Simulation summary

CH₂NH₂* dissociation into CH₂* and NH₂* on Ru(101̄1) was studied in RPBE//rev-vdW-DF2 (remark: not checked against measurements), where its reaction energy with each species adsorbed separately equals -0.67 eV.
Within rev-vdW-DF2, the elementary step MoH₂* + H* → MoH* + H₂* on Mo(321) (remark: this method puts whole depositions too far uphill) is found to have a reaction energy with each species adsorbed separately of 0.97 eV.